Simulation summary

Within PET-OMat-S (machine-learned potential), Ag2AlGaTe4 (Pc) is found to have a formation energy of -0.33 eV per atom. Within r2SCAN, AgCu2PTe4 (P1) is found to have a formation energy of 0.02 eV per atom. CsVCl6 (F-43m) was studied in HSE06 (remark: doubtful: it includes the strain energy of another functional's geometry), where its formation energy equals -1.32 eV per atom. Within LDA, PbBi4S7 (Cm) (remark: doubtful: it includes the strain energy of another functional's geometry) is found to have a formation energy of -0.53 eV per atom. Within PBEsol, Sr2CoBiO6 (I4/m) is found to have a formation energy of -1.80 eV per atom. Within WC, SrIr2Si2 (I4/mmm) is found to have a formation energy of -0.88 eV per atom. FeIr2Ga3 (P4/mmm) was studied in HSE06, where its formation energy equals -0.27 eV per atom. Zr2PdMn3Al2 (P3m1) (spins ferromagnetic) was studied in MS0 (remark: doubtful: it includes the strain energy of another functional's geometry), where its formation energy equals -0.33 eV per atom.